We ran r2SCAN on Sn$_{2}$Pt$_{2}$VSc (space group Pmn2$_{1}$, orthorhombic) and found that its a-axis electron effective mass is 3.4 m0, its electron effective mass along the c axis is 3.8 m0 and its conduction-band effective mass along b is 6.5 m0.

We ran r2SCAN+rVV10 on PtSbTe (space group Pmn21) and found that its reflectance dip wavelength is 730 nm and its reflectance at the dip is 42 %.

When AgBiF4 (space group I41/amd) is calculated with r2SCAN, the average net Bader charge per Ag atom is 0.82 e, the average net Bader charge per Bi atom is 2.27 e and the average net Bader charge per F atom is -0.77 e.

We ran r2SCAN on MgZr5In6 (space group C2/m) and found that its number of electrons in occupied 4d states per Zr atom is 3.2, its centre of gravity of the occupied Zr 4d states with respect to the Fermi energy is -1.61 eV, its number of electrons in occupied 5s states per In atom is 1.1, its centre of gravity of the occupied In 5s states with respect to the Fermi energy is -6.11 eV, its number of electrons in occupied 5p states per In atom is 2.3 and its centre of gravity of the occupied In 5p states with respect to the Fermi energy is -2.84 eV.

We ran r2SCAN on Pd$_{2}$GeO$_{6}$ (space group Pnnm, orthorhombic) and found that its number of electrons in occupied 2p states per O atom is 4.8 and its occupied O 2p band center relative to the valence band maximum is -3.57 eV.

When InZn$_{6}$Y$_{2}$ (space group P$\bar{3}$m1, trigonal) is calculated with r2SCAN, the elastic stiffness constant C$_{11}$ is 105 GPa, the elastic stiffness constant C$_{12}$ is 62.3 GPa, the elastic stiffness constant C$_{13}$ is 67.3 GPa, the elastic stiffness constant C$_{33}$ is 112 GPa, the elastic stiffness constant C$_{44}$ is 35.3 GPa and the elastic stiffness constant C$_{14}$ is 21.4 GPa.

When Rh4Zn2GaSn (space group P4/mmm) is calculated with r2SCAN, the interband imaginary permittivity ε″ at 0.5 eV is 13, the interband imaginary permittivity ε″ at 0.75 eV is 15, the interband imaginary permittivity ε″ at 1 eV is 20, the interband imaginary permittivity ε″ at 1.25 eV is 22, the interband imaginary permittivity ε″ at 1.5 eV is 20 and the interband imaginary permittivity ε″ at 2 eV is 19.

We ran r2SCAN on Sr2Ga2Sn3 (space group C2/m) and found that its mean atomic volume is 27.2 Å³ per atom.

When Bi14O16(SO2)(SO4)4 (space group C2) is calculated with r2SCAN shifted to the HSE06 gap, the refractive index in the long-wavelength limit is 2.15, the high-frequency dielectric constant is 4.61, the n(589 nm) is 2.30, the long-wavelength Δn is 0.074, the optical birefringence at 589 nm is 0.141 and the energy at which direct absorption first reaches 1 per micrometre is 2.23 eV.

When PuNp$_{2}$Rb$_{3}$S$_{6}$ (space group C2/m, monoclinic) is calculated with r2SCAN+rVV10, the number of electrons in occupied 5f states per Pu atom is 5.3, the occupied Pu 5f band center relative to the valence band maximum is -0.75 eV, the number of electrons in occupied 3p states per S atom is 4.8 and the occupied S 3p band center relative to the valence band maximum is -3.11 eV.

When Ca2AuO2Cl (space group R-3m) is calculated with r2SCAN shifted to the HSE06 gap + SOC, the energy at which direct absorption first reaches 1 per micrometre is 3.77 eV, the calculated blueshift of the absorption onset from the bandgap is 0.01 eV, the energy at which direct absorption first reaches 10 per micrometre is 3.82 eV, the direct contribution to the absorption coefficient at 589 nm is 0.00 per μm and the maximum theoretical PV efficiency for a 0.5-micrometer-thick absorber (direct absorption only) is 0.3 %.

When Zn$_{2}$Rh$_{4}$FeSi (space group P4/mmm, tetragonal) is calculated with r2SCAN, the magnetic moment is 0.57 Bohr magnetons per atom.

When C8H10I2 (space group C2/c) is calculated with r2SCAN+rVV10 shifted to the HSE06 gap, the refractive index in the long-wavelength limit is 1.82, the high-frequency dielectric constant is 3.31, the n(589 nm) is 1.86, the long-wavelength Δn is 0.167, the optical birefringence at 589 nm is 0.193 and the Abbe number is 26.

When Mg2MnReN4 (space group I-42m) is calculated with r2SCAN, the magnetic moment is 0.50 Bohr magnetons per atom.

When Al$_{2}$AuSc (space group P4/mmm, tetragonal) is calculated with r2SCAN, the volume-normalised absorption cross-section of a small spherical particle in water over 400–700 nm is 17 μm²/μm³ and the volume-normalised absorption cross-section of a small spherical particle in water over 700–1350 nm is 5.4 μm²/μm³.

We ran r2SCAN on Cu2ZnAlS4 (space group I-42m) and found that its Al–S nearest-neighbor distance is 2.27 angstrom, its Cu–S nearest-neighbor distance is 2.28 angstrom and its Zn–S nearest-neighbor distance is 2.33 angstrom.

When Y$_{3}$SbTe$_{2}$ (space group P$\bar{3}$m1, trigonal) is calculated with r2SCAN+rVV10, the shear modulus G is 34.0 GPa, the Young's modulus is 87.1 GPa, the Poisson's ratio is 0.28, the crystal density is 6.11 g/cm^3, the bulk modulus (K) is 66.8 GPa and the Ranganathan–Ostoja-Starzewski anisotropy index is 2.7.

When ordered W$_{0.25}$Mo$_{0.75}$ (space group Cm, monoclinic) is calculated with r2SCAN, the average net Bader charge per W atom is -0.15 e and the average net Bader charge per Mo atom is 0.05 e.

When Sc$_{2}$SrTe$_{4}$ (space group Cmcm, orthorhombic) is calculated with r2SCAN+rVV10, the Sc–Te nearest-neighbor distance is 2.84 angstrom and the Sr–Te nearest-neighbor distance is 3.24 angstrom.

When Cu$_{2}$LaO$_{4}$ (space group C2/c, monoclinic) is calculated with r2SCAN, the shear modulus G is 51.8 GPa, the Young's modulus is 140 GPa, the Poisson's ratio is 0.35, the crystal density is 6.51 g/cm^3, the bulk modulus (K) is 152 GPa and the Ranganathan–Ostoja-Starzewski anisotropy index is 1.4.

We ran HSE06 on Cu$_{2}$Fe$_{2}$Sr$_{3}$As$_{4}$ (space group P2/c, monoclinic) and found that its calculated energy gap is 0.00 eV.

When C$_{21}$H$_{15}$BrO (space group Cc, monoclinic) is calculated with r2SCAN+rVV10, the distance to the convex hull is 193 meV/atom, the cohesive energy (E$_{coh}$) is 5.31 eV atom⁻¹ and the crystal density is 1.59 g/cm^3.

We ran r2SCAN on Ag$_{2}$CaF$_{4}$ (space group Cmmm, orthorhombic) and found that its bulk modulus is 40 GPa.

When CoPdF6 (space group R-3) is calculated with r2SCAN+U, the number of electrons in occupied 3d states per Co atom is 7.0, the occupied Co 3d band center relative to the valence band maximum is -2.35 eV, the number of electrons in occupied 4d states per Pd atom is 7.6, the occupied Pd 4d band center relative to the valence band maximum is -3.92 eV, the number of electrons in occupied 2p states per F atom is 5.6 and the occupied F 2p band center relative to the valence band maximum is -3.70 eV.